First-principles data

Sc4Co7Ge6 (Im-3m) by r²SCAN+rVV10 (remark: only rough, in a semimetal) → ratio of the second-largest to the largest principal plasma energy 0.72